DFT results

amorphous InGaZnO4 cooled from the melt at 3 K/ps, O atom (bonded to 2 In, 1 Ga and 1 Zn; to 2 In and 1 Ga without the defect; 2.67 Å from the defect) at interstitial H (charge -1; as a hydroxyl; nearest metals In at 2.5 Å, In at 2.5 Å, In at 2.7 Å, Zn at 2.8 Å and Zn at 2.8 Å) by LAK on r2SCAN geometries (remark: such values missed their lab check; a learned potential made the glass; it may ionize in a larger cell; metals trap two of the electrons, and in HSE06 such forms are almost never as stable as charge +1; includes a lasting rearrangement of the glass) → ¹⁷O quadrupolar coupling constant C_Q 3.88 MHz